DFT results

Calculations on the reaction [C2H3O2]* + CoCp(CO)2 → [C2H3O2]Co(C5H5)(CO)* + CO (CoCp(CO)2 = dicarbonyl(cyclopentadienyl)cobalt) at a full inhibitor layer of acetic acid (bound by AcOH → C2H3O2* + ½ H2; 7.6 per nm²) on clean Ru(0001) surface (slab cell with a surface area of 1.57 nm²) with r2SCAN+rVV10 (remark: its electronic state is in doubt) yield a reacting Co-O distance at the transition state of 1.96 Å and a reacting Co-C distance at the transition state of 2.31 Å.